Computed values

r2SCAN gives In2SiO5 in Pnnm a 44 component of the elastic stiffness tensor in Voigt notation of 43.6 GPa, a 55 component of the elastic stiffness tensor in Voigt notation of 37.5 GPa and a 66 component of the elastic stiffness tensor in Voigt notation of 66.4 GPa. r2SCAN predicts that CsAu3Ga2 in Pnma has a number of electrons in occupied 5p states per Cs atom of 6.0, an occupied Cs 5p band center relative to the Fermi level of -9.66 eV, a number of electrons in occupied 5d states per Au atom of 9.7, an occupied Au 5d band center relative to the Fermi level of -4.73 eV, a number of electrons in occupied 4s states per Ga atom of 1.3 and an occupied Ga 4s band center relative to the Fermi level of -6.75 eV. r²SCAN+U+rVV10 predicts that CsBaMn2I8 in P-3 has a Ba NQCC (absolute value) of 34.4 MHz, a highest NQR transition frequency for Ba of 17.2 MHz, an electric field gradient V_zz at Mn of -1.12 ×10²¹ V/m², an asymmetry parameter of the electric field gradient at Mn of 0.00, a Mn NQCC (absolute value) of 8.90 MHz and a highest NQR transition frequency for Mn of 2.67 MHz. r2SCAN predicts that V2Ni6Pd in C2/m has an average volume per atom of 11.3 A^3/atom.